compound, case, method, "(ρ₀λ)_a, constant mean free path [×10⁻¹⁶ Ω m²]", ρ₀λ product along c (constant mean free path approximation) [×10⁻¹⁶ Ω m²], constant-mean-free-path ρλ (harmonic mean over the three principal axes) [×10⁻¹⁶ Ω m²]
alpha-CaGe2, r2SCAN-relaxed structure, LAK, 134, 191, 149